Relaxed structures from a DFT study of these cases:
- a Si dangling bond (backed by three N) with added S near the interface of SiO2 on Si3N4
- a Si dangling bond (backed by three N) near the interface of SiO2 on Si3N4

They can include metastable forms and reference structures, such as a clean host or a free molecule. Learned potentials proposed many of the starting structures, and made any amorphous part.

A periodic cell (H10N81O75SSi97, net moment 1 μB), relaxed in HSE06:
264
Lattice="11.3 0 0 0 11.3 0 0.0291 0.0511 25.4063" pbc="T T T"
O 6.299 10.151 0.122
Si 6.864 8.631 0.238
Si 3.212 9.734 0.303
O 10.496 10.591 0.331
O 9.011 5.902 0.362
N 1.789 6.476 0.352
N 10.716 7.874 0.441
Si 9.632 2.259 0.701
O 4.998 5.927 0.786
N 4.19 8.371 0.803
N 1.677 9.269 0.882
O 11.08 2.955 0.957
Si 1.15 2.032 1.065
Si 6.131 4.805 1.079
N 3.768 11.157 1.075
N 8.299 3.103 1.298
Si 3.48 3.842 1.325
Si 5.502 10.923 1.261
Si 10.008 6.619 1.414
N 6.266 1.046 1.611
O 2.554 2.555 1.676
N 5.09 3.523 1.718
N 9.262 0.878 1.832
N 6.627 7.968 1.825
Si 10.62 11.134 1.888
N 11.203 5.513 2.011
Si 1.522 6.138 1.973
Si 7.772 1.602 2.078
N 0.679 0.887 2.218
N 2.715 4.97 2.339
N 7.111 5.289 2.43
Si 5.033 8.426 2.361
Si 1.308 9.198 2.578
Si 5.515 2.165 2.713
Si 8.032 3.898 2.809
N 5.201 10.064 2.765
N 9.148 7.112 2.902
N 10.988 9.778 2.857
Si 3.758 11.031 2.875
Si 7.395 6.929 2.952
H 10.277 9.062 2.954
N 1.474 7.548 3.085
N 7.069 2.551 3.412
Si 10.977 4.615 3.46
H 3.594 6.937 3.473
N 2.394 10.184 3.516
N 4.291 1.286 3.611
N 0.875 3.422 3.744
N 9.488 3.847 3.745
N 4.406 7.496 3.68
Si 0.705 1.69 3.833
Si 2.379 4.237 3.845
H 9.726 1.871 4.109
N 10.461 1.273 4.451
Si 9.65 6.714 4.539
N 11.155 5.992 4.645
N 6.822 7.38 4.584
N 2.407 5.663 4.73
Si 1.334 6.912 4.727
N 1.961 1.137 4.904
N 3.434 3.527 4.993
Si 3.525 1.862 5.097
N 8.426 5.552 5.11
Si 5.238 7.199 5.144
Si 1.886 10.712 5.097
H 7.403 2.467 5.216
Si 9.025 4.021 5.463
N 0.323 10.405 5.668
Si 10.277 0.29 5.78
S 5.923 10.543 5.846
Si 7.785 6.846 5.928
N 9.27 7.762 5.863
N 8.053 2.716 5.97
Si 3.295 4.985 5.961
N 4.845 5.689 6.035
N 1.849 7.677 6.219
N 3.012 10.127 6.29
N 8.942 10.64 6.281
H 10.838 5.011 6.37
N 5.064 8.294 6.551
N 4.157 1.537 6.69
N 10.167 4.312 6.661
Si 3.324 8.515 6.81
Si 9.324 9.062 6.929
Si 4.243 11.135 6.96
N 10.734 0.845 7.311
N 2.276 5.152 7.374
Si 5.778 5.264 7.437
N 6.991 6.535 7.397
Si 0.368 10.638 7.375
Si 7.468 2.502 7.567
N 6.05 3.544 7.651
Si 1.829 6.771 7.746
Si 7.907 10.86 7.687
N 7.754 9.095 7.8
Si 6.366 8.112 7.888
N 6.793 0.911 7.963
N 10.796 9.274 7.953
N 1.633 0.214 8.146
Si 4.672 2.541 8.099
N 0.579 3.154 8.282
Si 10.251 3.8 8.251
N 3.177 7.665 8.321
Si 0.525 1.49 8.412
N 8.932 2.721 8.506
Si 1.952 4.054 8.639
N 4.219 10.845 8.685
N 3.261 3.083 8.889
N 4.9 5.531 8.86
N 0.595 6.941 8.948
N 8.845 11.146 9.136
Si 5.66 0.378 9.243
Si 0.263 8.598 9.304
Si 2.594 10.971 9.432
Si 9.399 1.428 9.544
Si 4.3 7.002 9.45
N 5.62 8.131 9.472
N 10.214 4.873 9.59
H 5.271 4.965 9.613
N 5.08 1.857 9.725
N 1.713 9.539 9.868
N 11.076 1.239 9.96
N 1.707 4.826 10.17
H 9.396 4.781 10.174
Si 0.246 5.738 10.21
N 6.458 10.637 10.289
Si 3.552 2.294 10.424
Si 8.053 11.158 10.643
N 2.401 0.99 10.669
Si 5.867 9.134 10.846
N 8.441 1.554 10.949
N 10.92 8.677 10.89
N 3.861 6.487 11.039
H 8.806 7.048 11.034
Si 0.642 0.848 11.363
Si 2.923 5.017 11.357
Si 1.185 9.208 11.466
N 3.662 3.473 11.717
N 11.17 6.251 11.844
Si 9.979 7.541 11.766
O 7.047 8.735 11.919
N 4.471 9.165 11.911
N 8.707 10.744 12.206
Si 3.766 7.632 12.321
N 0.951 10.671 12.271
N 2.043 8.012 12.405
Si 9.08 1.157 12.46
N 10.783 1.585 12.582
O 2.232 5.417 12.784
O 5.601 4.737 12.938
Si 1.154 6.616 12.938
Si 7.443 9.935 12.987
N 6.091 11.057 13.021
Si 4.525 3.531 13.256
N 9.616 8.165 13.317
Si 4.617 10.238 13.309
H 10.179 8.985 13.516
O 3.27 11.118 13.512
O 8.042 1.633 13.641
O 5.41 2.239 13.585
N 4.66 7.052 13.754
Si 1.708 10.746 13.79
Si 6.514 1.142 13.938
Si 6.012 5.962 13.914
O 7.458 6.752 13.889
Si 0.109 1.878 14.123
O 1.17 3.085 14.197
O 0.84 6.888 14.516
Si 8.414 7.943 14.514
O 0.932 0.571 14.61
O 3.592 3.727 14.611
N 7.576 9.445 14.638
O 1.519 9.431 14.677
N 4.858 9.547 14.892
O 10.243 2.14 15.188
Si 4.524 7.921 15.242
O 6.203 5.164 15.322
Si 2.235 3.289 15.416
O 6.405 0.533 15.452
Si 1.536 8.027 15.456
Si 6.295 10.196 15.619
O 3.055 7.636 15.827
O 9.111 7.763 15.958
O 2.416 1.878 16.246
O 5.637 7.401 16.328
O 1.527 4.369 16.45
Si 6.335 5.972 16.711
Si 10.239 1.983 16.788
O 10.505 5.803 16.832
O 0.828 8.245 16.881
O 8.753 1.543 17.166
Si 9.3 6.795 17.234
O 6.163 9.973 17.231
O 0.087 0.968 17.27
O 7.826 6.103 17.334
Si 1.692 0.9 17.374
Si 0.208 4.666 17.39
O 10.572 3.37 17.504
O 1.968 10.579 17.488
O 5.477 5.128 17.744
Si 1.222 9.255 18.101
O 4.69 2.795 18.386
Si 7.978 1.788 18.55
O 7.283 3.251 18.591
Si 5.841 10.773 18.61
O 6.841 0.702 18.71
O 2.27 1.573 18.731
Si 5.809 3.912 18.737
O 9.659 7.516 18.654
O 11.097 9.696 18.738
O 4.387 0.165 18.755
O 0.589 5.075 18.89
Si 3.834 1.642 19.134
O 2.1 8.402 19.192
Si 9.977 8.846 19.545
O 9.052 1.498 19.712
O 8.562 9.579 19.773
O 6.038 9.837 19.923
O 5.747 4.628 20.176
O 3.838 6.566 20.213
Si 0.737 4.963 20.491
Si 2.503 7.468 20.474
O 3.921 2.103 20.678
O 1.841 3.808 20.725
O 1.311 6.435 20.907
Si 7.369 9.842 20.852
Si 4.841 5.612 21.08
O 10.597 8.744 21.054
Si 8.966 0.988 21.244
O 10.652 4.541 21.28
Si 3.133 3.24 21.511
O 7.662 11.324 21.492
O 10.232 0.058 21.613
O 2.865 8.449 21.722
O 8.961 2.404 22.034
O 3.996 4.538 21.957
O 5.793 6.531 21.98
O 7.264 8.709 22.004
Si 10.83 9.954 22.139
O 1.108 10.257 22.366
Si 10.039 3.551 22.452
O 2.658 2.465 22.82
Si 6.809 7.403 22.873
O 11.282 2.688 22.993
Si 2.176 9.202 22.964
O 8.09 6.49 23.279
O 10.127 9.461 23.503
Si 1.401 2.945 23.681
O 9.325 4.333 23.682
O 1.445 4.623 23.752
O 1.266 8.148 23.799
O 3.667 6.549 24.009
O 3.208 9.828 24.059
Si 8.334 5.366 24.434
N 6.109 7.787 24.389
Si 2.531 5.509 24.585
H 9.543 1.831 24.733
O 1.488 1.895 24.911
O 6.925 4.769 25.019
Si 4.702 7.168 25.13
Si 9.955 9.272 25.093
O 3.347 4.244 25.185
Si 1.07 7.995 25.391
O 8.438 8.889 25.358

A periodic cell (H10N81O75SSi97, charge -1), relaxed in HSE06:
264
Lattice="11.3 0 0 0 11.3 0 0.0291 0.0511 25.4063" pbc="T T T"
Si 6.87 8.559 0.126
O 6.272 10.068 0.059
O 8.97 5.882 0.34
N 1.75 6.402 0.318
Si 3.202 9.646 0.262
O 10.508 10.527 0.312
N 10.694 7.821 0.41
Si 9.605 2.167 0.683
O 5.006 5.824 0.667
N 4.186 8.267 0.655
O 11.056 2.87 0.9
N 1.684 9.175 0.892
Si 1.131 1.957 1.04
Si 6.124 4.703 1.028
N 3.771 11.038 1.063
Si 5.504 10.794 1.25
N 8.286 3.013 1.305
Si 3.452 3.771 1.323
Si 9.98 6.575 1.402
N 6.274 0.916 1.604
O 2.522 2.488 1.666
N 5.072 3.42 1.662
N 6.655 7.868 1.678
N 9.248 0.783 1.811
Si 1.48 6.068 1.949
Si 10.617 11.054 1.878
N 11.157 5.454 1.989
Si 7.763 1.508 2.085
N 0.651 0.824 2.199
Si 5.028 8.236 2.191
N 2.688 4.928 2.318
N 7.08 5.21 2.392
Si 1.302 9.08 2.595
Si 5.49 2.052 2.673
N 5.172 9.851 2.724
Si 7.987 3.819 2.804
N 10.985 9.694 2.845
Si 3.752 10.851 2.846
H 3.844 6.344 2.93
Si 7.373 6.869 2.873
N 9.12 7.063 2.888
H 10.261 8.998 2.97
N 1.47 7.432 3.093
N 4.435 7.083 3.293
N 7.032 2.461 3.398
N 4.319 1.074 3.532
Si 10.918 4.597 3.469
N 2.372 10.077 3.539
N 0.821 3.4 3.704
Si 0.643 1.678 3.793
N 9.406 3.869 3.777
Si 2.365 4.182 3.832
H 9.7 1.957 4.166
N 10.4 1.28 4.431
N 6.737 7.371 4.455
N 11.103 5.962 4.633
Si 9.616 6.733 4.563
N 3.567 3.401 4.68
Si 1.345 6.763 4.747
N 1.923 1.12 4.807
Si 5.109 7.009 4.848
Si 3.522 1.76 4.913
N 2.386 5.484 4.87
Si 1.807 10.726 5.059
N 8.383 5.622 5.198
H 7.391 2.446 5.267
Si 8.963 4.066 5.501
N 4.575 8.4 5.738
N 0.256 10.472 5.67
Si 10.232 0.373 5.823
N 9.193 7.891 5.81
N 4.872 5.654 5.922
Si 7.68 6.988 5.852
N 8.045 2.719 6.005
Si 3.412 4.67 6.076
N 1.692 7.656 6.192
H 10.881 4.944 6.334
S 5.639 9.504 6.43
N 2.86 10.221 6.361
N 8.904 10.733 6.389
N 4.194 1.459 6.504
N 10.172 4.293 6.644
Si 3.122 8.523 6.624
Si 9.396 9.142 6.956
Si 4.038 11.188 7.138
N 10.763 0.927 7.322
N 6.862 6.777 7.335
Si 5.757 5.351 7.376
Si 0.414 10.739 7.378
Si 4.358 3.006 7.478
N 2.272 5.177 7.455
Si 7.42 2.524 7.611
N 6.057 3.603 7.635
Si 1.857 6.773 7.75
Si 8.071 10.971 7.927
N 6.784 0.892 8.005
N 10.885 9.347 7.955
Si 6.616 8.292 8.137
N 8.022 9.188 8.07
N 1.622 0.317 8.235
N 3.266 7.739 8.172
N 0.599 3.222 8.307
Si 10.268 3.855 8.255
Si 0.495 1.575 8.48
N 8.909 2.81 8.559
Si 2.024 4.048 8.707
N 4.929 5.618 8.828
N 4.168 11.073 8.827
N 3.356 3.007 8.921
N 0.697 7.034 9.013
N 8.961 0.02 9.316
Si 0.329 8.683 9.332
Si 5.641 0.577 9.423
Si 4.325 7.086 9.408
H 5.188 4.943 9.533
N 10.248 4.965 9.565
N 5.675 8.185 9.571
Si 2.562 11.119 9.567
Si 9.39 1.634 9.714
N 1.752 9.625 9.93
N 11.072 1.421 10.052
H 9.373 5.026 10.063
N 1.718 4.829 10.226
Si 0.295 5.794 10.213
N 6.537 10.665 10.276
N 5.236 1.786 10.419
Si 3.695 2.325 10.525
N 2.361 1.108 10.778
Si 8.057 11.288 10.754
N 10.931 8.764 10.901
Si 5.893 9.235 10.919
N 3.825 6.588 11.001
H 8.82 7.126 11.03
N 8.416 1.697 11.096
Si 0.652 0.978 11.431
Si 2.927 5.087 11.395
Si 1.178 9.306 11.511
N 3.639 3.572 11.792
N 11.187 6.325 11.841
Si 9.998 7.615 11.76
N 4.476 9.254 11.947
O 7.055 8.816 12.005
Si 3.762 7.711 12.31
N 0.912 10.759 12.325
N 8.713 10.851 12.306
N 2.043 8.112 12.452
Si 9.076 1.261 12.583
N 10.777 1.686 12.666
O 2.257 5.535 12.821
O 5.637 4.789 12.937
Si 1.152 6.702 12.947
Si 7.449 10.021 13.056
N 6.093 11.129 13.095
Si 4.54 3.604 13.284
N 9.631 8.236 13.316
Si 4.61 10.31 13.35
H 10.171 9.075 13.498
O 3.249 11.16 13.583
O 5.406 2.323 13.717
N 4.68 7.109 13.738
O 8.043 1.7 13.783
Si 1.679 10.809 13.835
Si 6.035 6.021 13.895
O 7.482 6.807 13.879
Si 6.502 1.213 14.022
Si 0.132 1.966 14.184
O 1.223 3.143 14.226
O 0.8 6.944 14.524
Si 8.435 7.99 14.511
O 0.922 0.638 14.675
O 3.618 3.827 14.67
O 1.457 9.499 14.729
N 7.597 9.488 14.693
N 4.862 9.586 14.921
Si 4.52 7.956 15.232
O 10.291 2.278 15.266
O 6.234 5.219 15.303
O 6.391 0.564 15.529
Si 2.274 3.34 15.452
Si 1.515 8.071 15.456
Si 6.299 10.223 15.65
O 3.04 7.677 15.791
O 9.135 7.754 15.948
O 2.444 1.913 16.274
O 5.598 7.419 16.347
O 1.524 4.38 16.506
Si 6.319 5.998 16.703
Si 10.265 2.008 16.846
O 10.468 5.757 16.846
O 0.833 8.237 16.903
O 8.78 1.524 17.178
Si 9.289 6.79 17.225
O 0.104 0.965 17.285
O 6.181 9.956 17.259
Si 1.709 0.904 17.369
Si 0.203 4.667 17.438
O 7.799 6.141 17.354
O 1.984 10.579 17.49
O 10.6 3.353 17.643
O 5.465 5.106 17.705
Si 1.233 9.258 18.105
O 4.692 2.757 18.342
Si 7.978 1.773 18.544
O 7.283 3.236 18.547
O 9.669 7.516 18.637
Si 5.847 10.755 18.626
O 6.839 0.694 18.732
O 2.277 1.553 18.744
Si 5.803 3.883 18.683
O 11.108 9.711 18.734
O 4.39 0.136 18.767
O 0.591 5.135 18.921
Si 3.843 1.62 19.122
O 2.093 8.395 19.207
Si 9.982 8.848 19.514
O 9.04 1.497 19.72
O 8.57 9.593 19.731
O 6.043 9.818 19.941
O 5.728 4.577 20.129
O 3.823 6.526 20.177
Si 0.745 4.955 20.513
Si 2.506 7.444 20.473
O 3.947 2.094 20.659
O 1.847 3.788 20.712
Si 7.393 9.812 20.836
Si 4.835 5.57 21.031
O 1.324 6.419 20.955
O 10.586 8.72 21.024
Si 8.969 0.965 21.242
O 10.666 4.508 21.297
Si 3.14 3.212 21.495
O 7.68 11.284 21.504
O 10.247 11.341 21.583
O 2.898 8.413 21.719
O 4.006 4.508 21.935
O 5.819 6.492 21.886
O 8.958 2.375 22.043
O 7.332 8.64 21.951
Si 10.843 9.932 22.098
O 1.124 10.219 22.299
Si 10.061 3.501 22.458
O 2.671 2.417 22.795
Si 6.848 7.327 22.793
Si 2.173 9.17 22.938
O 11.295 2.599 22.959
O 8.1 6.384 23.216
O 10.167 9.44 23.467
Si 1.406 2.869 23.662
O 9.379 4.276 23.706
O 1.422 4.547 23.717
O 1.265 8.123 23.784
O 3.632 6.446 23.935
O 3.178 9.825 24.027
N 6.113 7.709 24.28
Si 8.342 5.298 24.413
Si 2.498 5.434 24.562
H 9.486 1.75 24.713
O 1.497 1.815 24.887
O 6.947 4.659 24.977
Si 4.71 7.066 25.008
Si 9.962 9.225 25.049
O 3.295 4.168 25.18
O 8.429 8.86 25.212
Si 1.055 7.933 25.373

A periodic cell (H10N81O75SSi97, charge -1), relaxed in HSE06:
264
Lattice="11.3 0 0 0 11.3 0 0.0291 0.0511 25.4063" pbc="T T T"
Si 6.886 8.609 0.11
O 6.287 10.122 0.07
O 8.996 5.891 0.327
Si 3.215 9.693 0.28
O 10.506 10.555 0.336
N 1.782 6.429 0.35
N 10.707 7.844 0.415
O 5.022 5.834 0.619
N 4.201 8.309 0.644
Si 9.599 2.174 0.708
O 11.051 2.875 0.934
N 1.694 9.219 0.897
Si 6.129 4.72 1.024
Si 1.126 1.964 1.078
N 3.78 11.083 1.103
N 8.279 3.021 1.321
Si 3.451 3.76 1.336
Si 5.508 10.813 1.278
Si 9.987 6.592 1.403
N 6.266 0.932 1.676
O 2.531 2.475 1.698
N 5.072 3.441 1.698
N 6.691 7.922 1.655
N 9.238 0.797 1.84
Si 10.607 11.074 1.909
N 11.171 5.467 1.991
Si 1.494 6.087 1.976
Si 7.761 1.531 2.126
N 0.645 0.84 2.244
Si 5.054 8.247 2.182
N 2.675 4.891 2.344
N 7.097 5.231 2.365
Si 1.308 9.138 2.597
Si 5.496 2.081 2.73
N 5.173 9.868 2.742
Si 7.991 3.851 2.81
H 3.903 6.284 2.771
Si 7.351 6.892 2.864
N 9.114 7.074 2.873
N 10.982 9.714 2.861
Si 3.773 10.898 2.905
H 10.271 8.999 2.964
N 4.581 6.934 3.136
N 1.449 7.487 3.081
N 7.038 2.504 3.432
Si 10.912 4.609 3.467
N 2.37 10.134 3.547
N 4.315 1.162 3.654
N 0.805 3.399 3.741
N 9.415 3.868 3.781
Si 0.649 1.67 3.854
Si 2.321 4.182 3.874
H 9.7 1.946 4.205
N 6.713 7.37 4.439
N 10.397 1.266 4.471
Si 9.585 6.733 4.544
N 11.081 5.973 4.623
N 2.36 5.614 4.75
Si 1.274 6.862 4.731
Si 5.047 7.005 4.783
N 1.935 1.137 4.893
N 3.383 3.455 5.008
Si 3.525 1.786 5.121
Si 1.842 10.729 5.097
N 8.34 5.619 5.15
H 7.382 2.484 5.276
Si 8.954 4.097 5.498
N 4.316 8.252 5.479
N 0.279 10.456 5.671
Si 10.22 0.306 5.831
Si 7.642 6.99 5.829
N 9.192 7.851 5.815
N 4.871 5.573 5.926
N 8.036 2.759 6.014
Si 3.293 4.944 5.958
N 1.572 7.67 6.225
H 10.782 5.084 6.369
N 2.872 10.207 6.395
N 8.918 10.638 6.379
Si 3.135 8.474 6.514
N 4.229 1.425 6.7
N 10.119 4.386 6.679
S 6.001 9.894 6.768
Si 9.439 9.069 6.996
Si 4.14 11.051 7.157
N 10.749 0.893 7.324
N 6.832 6.737 7.317
N 2.296 5.179 7.385
Si 5.733 5.343 7.383
Si 0.443 10.72 7.375
Si 7.459 2.558 7.62
N 6.043 3.606 7.68
Si 1.831 6.808 7.728
Si 7.902 10.824 7.811
N 6.812 0.99 8.045
N 10.935 9.328 7.957
Si 4.707 2.545 8.114
N 3.244 7.727 8.142
Si 6.662 8.264 8.132
N 8.162 9.009 8.16
N 1.617 0.32 8.254
N 0.556 3.224 8.288
Si 10.241 3.883 8.266
Si 0.475 1.563 8.456
N 8.924 2.816 8.559
Si 1.958 4.082 8.638
N 4.881 5.606 8.825
N 3.254 3.077 8.866
N 4.16 10.937 8.875
N 0.683 6.997 9.014
N 8.86 11.264 9.223
Si 5.67 0.45 9.304
Si 0.33 8.655 9.335
Si 4.306 7.103 9.367
Si 2.557 11.066 9.549
Si 9.366 1.552 9.63
H 5.244 5.024 9.567
N 10.223 4.969 9.597
N 5.684 8.163 9.565
N 5.092 1.933 9.789
N 1.749 9.591 9.943
N 11.049 1.369 10.027
N 1.712 4.831 10.186
H 9.397 4.905 10.173
Si 0.278 5.785 10.225
N 6.475 10.697 10.346
Si 3.546 2.361 10.442
Si 8.062 11.244 10.709
N 2.369 1.088 10.772
N 10.931 8.728 10.908
Si 5.868 9.203 10.912
N 8.409 1.652 11.041
N 3.822 6.592 10.981
H 8.81 7.089 11.066
Si 2.941 5.095 11.338
Si 0.62 0.945 11.416
Si 1.171 9.275 11.515
N 3.677 3.555 11.722
Si 9.994 7.588 11.775
N 11.187 6.296 11.862
O 7.045 8.803 11.991
N 4.463 9.236 11.952
Si 3.755 7.693 12.306
N 0.914 10.741 12.315
N 8.706 10.825 12.278
Si 9.062 1.238 12.537
N 2.04 8.085 12.46
N 10.762 1.662 12.645
O 2.27 5.495 12.782
O 5.62 4.787 12.924
Si 1.164 6.666 12.951
Si 7.442 10.007 13.039
N 6.079 11.116 13.082
Si 4.531 3.596 13.258
N 9.632 8.221 13.329
Si 4.603 10.288 13.353
H 10.179 9.053 13.513
O 5.403 2.3 13.627
O 3.243 11.145 13.581
O 8.031 1.69 13.737
N 4.673 7.095 13.737
Si 1.672 10.789 13.831
Si 6.029 6.014 13.894
O 7.473 6.804 13.886
Si 6.497 1.2 13.999
Si 0.113 1.941 14.167
O 1.208 3.118 14.207
O 0.832 6.904 14.532
Si 8.429 7.989 14.518
O 3.606 3.791 14.632
O 0.907 0.618 14.663
O 1.453 9.475 14.721
N 7.591 9.491 14.682
N 4.863 9.576 14.922
O 10.274 2.253 15.247
Si 4.527 7.945 15.233
O 6.227 5.198 15.295
Si 2.26 3.318 15.433
O 6.379 0.57 15.511
Si 1.525 8.052 15.459
Si 6.297 10.225 15.646
O 3.051 7.67 15.803
O 9.123 7.762 15.958
O 2.441 1.897 16.257
O 5.618 7.407 16.335
O 1.524 4.367 16.482
Si 6.328 5.981 16.696
Si 10.258 2.003 16.832
O 10.483 5.769 16.841
O 0.845 8.227 16.905
O 8.774 1.524 17.171
Si 9.294 6.788 17.229
O 0.104 0.968 17.276
O 7.81 6.119 17.341
O 6.179 9.968 17.254
Si 1.708 0.9 17.366
Si 0.209 4.665 17.426
O 1.985 10.576 17.484
O 10.592 3.358 17.611
O 5.466 5.1 17.698
Si 1.242 9.252 18.107
O 4.691 2.761 18.357
Si 7.98 1.778 18.543
O 7.285 3.24 18.544
O 9.669 7.511 18.642
Si 5.848 10.762 18.629
O 6.837 0.703 18.728
O 2.277 1.558 18.735
Si 5.805 3.886 18.69
O 11.114 9.703 18.727
O 4.389 0.14 18.772
O 0.606 5.114 18.911
Si 3.84 1.622 19.133
O 2.107 8.403 19.213
Si 9.988 8.847 19.516
O 9.049 1.503 19.71
O 8.578 9.6 19.715
O 6.053 9.824 19.938
O 5.739 4.591 20.129
O 3.829 6.53 20.183
Si 0.756 4.957 20.509
Si 2.517 7.452 20.484
O 3.936 2.088 20.672
O 1.861 3.796 20.72
Si 7.409 9.818 20.829
O 1.325 6.427 20.94
Si 4.845 5.579 21.038
O 10.59 8.729 21.025
Si 8.989 0.97 21.235
O 10.677 4.51 21.289
Si 3.146 3.218 21.513
O 7.699 11.289 21.494
O 10.271 0.049 21.562
O 2.912 8.415 21.733
O 4.024 4.51 21.94
O 5.828 6.506 21.887
O 7.355 8.643 21.936
O 8.979 2.377 22.036
Si 10.868 9.945 22.093
O 1.151 10.224 22.28
Si 10.075 3.508 22.459
O 2.678 2.439 22.822
Si 6.858 7.344 22.794
O 11.311 2.617 22.971
Si 2.195 9.189 22.952
O 8.101 6.392 23.218
O 10.213 9.475 23.475
Si 1.413 2.893 23.692
O 9.384 4.285 23.696
O 1.427 4.572 23.741
O 1.293 8.143 23.805
O 3.634 6.466 23.936
O 3.185 9.873 24.038
N 6.117 7.758 24.265
Si 8.35 5.305 24.413
Si 2.511 5.457 24.585
H 9.492 1.76 24.736
O 1.496 1.842 24.92
O 6.962 4.654 24.976
Si 4.72 7.102 24.998
Si 9.979 9.254 25.054
O 3.295 4.176 25.197
O 8.44 8.896 25.156
Si 1.075 7.96 25.396
